Computed values

crystal, symmetry, system, functional, remark, result, observed
gaseous SiF3(Me-amd)⁻, -, "doublet, anion of: (N,N'-dimethylacetamidinato)trifluorosilane", ωB97X-D3(BJ), the ion is at best metastable, "Hirshfeld spin population on the N,N'-dimethylacetamidinato ligand 0.94", -
CF on clean C54-TiSi2(001), -, molecularly adsorbed at 0.64 per nm², r²SCAN+rVV10, "not checked against measurements; the thin slab distorts; the surface is metastable, as it has a lower form; at best metastable, as a reacted form is lower in r2SCAN+rVV10", adsorption energy (negative if bound) -5.25 eV, -
a shorted capacitor of wurtzite Al0.67Sc0.33N (0001) between Nb(110) electrodes, -, "8 cation planes thick, ordered alloy with zigzag chains of the rarer cation, bcc Nb strained to fit the film, abrupt single-domain model", r²SCAN+rVV10, not checked against measurements, lower principal strain of the electrode to fit the film (positive if tensile) 2.7 %; higher principal strain of the electrode to fit the film (positive if tensile) 5.1 %, -
rutile TiO2, -, "(101) film, +1% epitaxial strain, P1 structure", r²SCAN+rVV10, not checked against measurements; its symmetry isn't settled, strain energy relative to the stress-free cell 7.7 meV per formula unit; mean in-plane stress (positive if tensile) 3.6 GPa, -
a free-standing (001) film of 6 cation layers cut from polar orthorhombic (Pca21) ZrO2, -, "polar axis c, with 1 × (O replaced by 2 F) on each face per 27 Å² cell, faces named by its polarization as cut", LDA on r²SCAN+rVV10 geometries, "not checked against measurements; the film left that phase as it relaxed, and what it became depends on the search", "excess energy per surface area (mean of both faces, relative to the crystal and free HF and H2O at 0 K) -0.101 J/m²; energy relative to the bulk monoclinic (P21/c) phase and free HF and H2O at 0 K 12.1 meV per cation; vacuum level at the polarization's positive face minus that at its negative face 0.00 eV", -
the gas-phase dissociative ionization e⁻ + FeH(CO)3 → FeH(CO)2⁺ + CO + 2 e⁻, -, -, B2GP-PLYP-D3(BJ)//ωB97X-D3(BJ), not checked against measurements; a ground state's spin is unsure; spin-contaminated; a structure keeps a stray imaginary mode, thermochemical threshold energy at 0 K 9.66 eV, -
oxygen interstitial (O_i) in a-In-Ga-Zn-O with In:Ga:Zn = 1:2:1, -, "at a site where it rests at charge 0 as a peroxide ion, with O bonded to Ga at 1.89 Å, Zn at 2.09 Å, and O bonded to Zn at 2.03 Å, In at 2.16 Å, Fermi level at the conduction band minimum, against ½O2", r2SCAN, "a learned potential made the glass; not checked against measurements, and a related check on crystals missed; one site in one model", formation energy (charge 0) 0.70 eV; formation energy (charge -2) -1.28 eV, -
Al(CH3CH(CH2)CH3)3 adsorbed on Al-terminated RuAl(100), -, -, rev-vdW-DF2, this method missed its lab check, "adsorption energy (negative if bound) -1.55 eV; formation energy (against Al(s), CH4(g) and H2(g)) 6.25 eV", -
"a-InGaZnO4 (low density, 5.53 g/cc)", -, "In atom (neighbours O at 2.09, 2.13, 2.18, 2.21, 2.26 and 2.34 Å; nearest metal Zn at 2.93 Å; 5.14 Å from the defect) at an O vacancy (charge +1; the missing O was bonded to 2 In and 1 Ga; nearest metals Ga at 1.3 Å, In at 1.9 Å, In at 2.7 Å, Ga at 3.3 Å and Zn at 3.6 Å)", LAK on r²SCAN geometries, a learned potential made the glass; this form is never the stable one in HSE06, net s spin on the atom (in its PAW sphere) 0.002 electrons; net p spin on the atom (in its PAW sphere) 0.001 electrons; net d spin on the atom (in its PAW sphere) 0.001 electrons, -
cubic indium oxide, -, "Al_i center, in the lowest-energy configuration along its migration path", r2SCAN, not checked against measurements, "lowest principal value of the elastic dipole (positive if it expands the crystal) (charge +3, Fermi level at the valence band top) 19.7 eV; middle principal value of the elastic dipole (positive if it expands the crystal) (charge +3, Fermi level at the valence band top) 21.6 eV; highest principal value of the elastic dipole (positive if it expands the crystal) (charge +3, Fermi level at the valence band top) 25.3 eV", -
gaseous WClBr4, -, name: tetrabromochlorotungsten, ωB97X-D3(BJ), -, Hirshfeld charge on the W atom 0.41 e; Hirshfeld charge on the Cl atom -0.02 e; least positive Hirshfeld charge on one Br atom -0.14 e; most positive Hirshfeld charge on one Br atom -0.06 e; Hirshfeld spin population on the W atom 0.77; Hirshfeld spin population on the Cl atom -0.01, -
Cu interstitial in amorphous SiOCN with an H content of 11%, -, "net charge -1, Fermi energy at midgap, cell average over ground-state sites", r²SCAN+rVV10 on r²SCAN geometries, not checked against measurements; the glass is a bond-switching model, solution energy (against bulk Cu) 2.19 eV; solution energy (against a free Cu atom) -1.95 eV, -
clean m-HfO2(-111), -, "surface Hf atom (bonded to 6 O, and to N of the adsorbate; 1.2 Å below the adsorbate-free surface's top heavy atom) beside reacted SiMe3(NHSiMe3) (split into C3H9Si (on O) and C3H10NSi (on Hf)), at a coverage of 0.76/nm²", PBEsol ΔSCF on r²SCAN+rVV10 geometries, "its lab check passed, but had no case like this; other products may be lower; less sure for a transition metal in a compound", core-level Hf 4f7/2 binding-energy shift (relative to the substrate's own line) -0.31 eV, -
cyclo[CH2CH2CH2CHCH] adsorbed on Ir(211), -, -, r²SCAN+rVV10//rev-vdW-DF2, the same calculation in rev-vdW-DF2 missed its lab check on binding energies, harmonic free energy of adsorption at 10 Pa (200 °C) -1.26 eV; harmonic free energy of adsorption at 10 Pa (300 °C) -0.98 eV; harmonic free energy of adsorption at 10 Pa (400 °C) -0.71 eV, -
HBr/MgO(100) (5.7 molecules nm⁻² adsorbed on the clean surface), -, "removal of one surface atom as H2O(g), 1.41 nm^2 surface supercell", RPBE//r²SCAN+rVV10, "not checked against measurements; a rebuilt layer, which a real surface needn't reach; an upper bound", "removal energy (at the easiest site found, with any ligands taken from the surface) 1.22 eV", -
gaseous VF3, -, -, r²SCAN-D4//PBE0-D3(BJ), -, energy of the broken-symmetry singlet relative to the triplet 27.8 kJ/mol, -
the gas-phase dissociation SiPhF2 → SiPhF + F, -, -, PBE0-D3(BJ)//ωB97X-D3(BJ), not checked against measurements, bond dissociation energy at 0 K 5.06 eV, -
wurtzite gallium nitride, P6_3mc, "Si_N center, ground-state configuration in each charge state", r2SCAN, not checked against measurements, transition level above valence band (0/-1) 1.34 eV; pressure coefficient of the transition level's height above the valence band (0/-1) 8 meV/GPa; pressure coefficient of the transition level's depth below the conduction band (0/-1) 28 meV/GPa, "GaN (P63mc): defect level above the valence band = 224 meV, or 0.224 eV (for Si, acceptor on N site, low concentration)"
Si(110) surface covered with SiO2, -, "Si dangling bond (backed by three Si, a centre of the Pb family) near the interface, 0.9 Å into the Si from interface 1, total charge 0, reaction: Si• + NH3 → Si-NH2 + H", RPBE, "one path at one site in one model; the released atom ends up bonded, not free; an end point may not be fully relaxed; not checked against measurements", energy of the final state relative to the neutral dangling bond alone and NH3 in the gas 1.15 eV, -
the aqueous cleavage of the Si-O bond of Si(OSiH3)(OH)2-OSiH3 (a cluster model of SiO2) by HF2⁻ with NH4⁺, -, "3 further explicit waters, etchant at 1 mol/L, its parts already together, associative path", r²SCAN-D4/SMD//B3LYP-D4, this method missed its lab check, "Gibbs energy of the reactant complex relative to the separated reactants (25 °C) 8.1 kJ/mol; Gibbs energy of the first transition state relative to the separated reactants (Si-F forms, 25 °C) 49.0 kJ/mol; Gibbs energy of the first intermediate relative to the separated reactants (adduct, 25 °C) 25.3 kJ/mol; Gibbs energy of the second intermediate relative to the separated reactants (adduct, 25 °C) 32.3 kJ/mol; Gibbs energy of the product complex relative to the separated reactants (25 °C) 10.9 kJ/mol", -
symmetric Σ17 (530) [001] tilt boundary in body-centered cubic tantalum, -, -, r2SCAN, not checked against measurements, work of separation 4.02 J/m², -
Al2O3 in the amorphous state, -, "reaction Al-O + HCl → Al-Cl + H-O of one molecule with one Al-O bond, prior to adsorption, one representative bond of length 1.83 Å between the Al to be attacked (bound to 5 O) and the leaving O (bound to 3 Al, at 98° and 107° to the bond)", r²SCAN+rVV10, a learned potential made the glass, Bader charge of the attacked Al 2.50 e; Bader charge of the leaving O -1.67 e, -
"SiBCN (amorphous, 8 at% H, model formula Si28B24N54C8H10)", -, "reaction B-N + H2O → B-OH + H-N of one molecule with one B-N bond, selected typical bond: 1.49 Å, target B coordination: 2 N and 1 C, leaving N coordination: 1 B and 2 Si, angles to the bond at that N: 104°, 129°", r²SCAN on r²SCAN+rVV10 geometries, "barely checked against measurements; the glass is a bond-switching model; this glass's gap and easiest reactions may be those of defects; probably about 0.2 eV too low, to judge by coupled cluster on molecules", transition-state energy (relative to the free gas and the empty glass) 1.19 eV; activation barrier (from the molecule's lowest state beside the bond) 1.72 eV, -
reaction Ni(CH2CHCH2)(Cp)* + H* → Ni(Cp)* + CH3CHCH2* on Si-terminated NiSi2(111), -, -, rev-vdW-DF2, "this method missed its lab check; only an estimate, as no saddle converged", activation barrier from the separately adsorbed reactants 1.40 eV, -